First-principles data

monoclinic VP2O7 (P21, monoclinic) was studied in r²SCAN+U, where its CBM effective mass equals 4.60 m_0.
orthorhombic EuSc2Se4 (Pnma, orthorhombic) was studied in r2SCAN, where its atomic volume equals 24.3 Å^3/atom.
Within r²SCAN+rVV10, hexagonal SrTa3Se6 (P63/mcm, hexagonal) is found to have a density of states at the Fermi level of 0.37 per eV per atom.
Within r2SCAN, orthorhombic Ti6Pd5Sn (Immm, orthorhombic) is found to have a Sn-site Vzz of -12.6 ×10²¹ V/m² and an asymmetry parameter η of the Sn EFG tensor of 0.01.